Calculated properties

[HSEsol] Mg3Ga [Pm-3m]: wavenumber of the lowest-lying optical phonon at the Brillouin zone centre (negative if imaginary) = 136.7 1/cm
[MACE-MPA-0 (machine-learned potential)] rhombohedral ZrTi2N3 [R32, #155]: wavenumber of the lowest-lying optical phonon at the Brillouin zone centre (negative if imaginary) = 160.7 1/cm
[DFT-LDA] tetragonal Ti2Bi [I4/mmm, #139]: wavenumber of the lowest-lying optical phonon at the Brillouin zone centre (negative if imaginary) = 66.71 1/cm
[BEEF-vdW] monoclinic ScSb2S4Br [C2/m, #12]: wavenumber of the lowest-lying optical phonon at the Brillouin zone centre (negative if imaginary) = 35.05 1/cm